Calculated properties

## AlBS3 (C2/m)
DFT (r2SCAN) results
absorption length at 30.4 nm (TDDFT): 287.0 nm
absorption length at 58.4 nm (TDDFT): 19.8 nm
reflectance at a wavelength of 30.4 nm from time-dependent density functional theory: 0.21 %
reflectance at a wavelength of 58.4 nm from time-dependent density functional theory: 8.7 %